DFT results

- O vacancy with added NH near the interface of amorphous HfO₂ on amorphous In₂O₃, 2.4 Å from interface 1 on the amorphous In₂O₃ side: TASK (remark: one site in one model; the glass itself may hold the carrier; the passivant doesn't stay bonded at the defect; includes a wider rearrangement of the stack; its depth differs with its charge; the same calculation in HSE06 missed its lab check) E(+4/+3) − E_V, with E_V of amorphous In₂O₃ 0.67 eV, E(+3/+2) − E_V, with E_V of amorphous In₂O₃ 0.58 eV, E(+2/0) − E_V, with E_V of amorphous In₂O₃ 1.12 eV